## NaC2O2 [P21/c]
r2SCAN meta-GGA results
volume per atom: 12 Å³/atom

## AlMn3NaO8 [P21]
HSE06 hybrid DFT results
elastic modulus E at the HSE06 level: 175 GPa
HSE06 shear modulus G: 68 GPa
bulk modulus calculated with the HSE06 hybrid functional: 142 GPa
E/ρ: 40.7 GPa cm³/g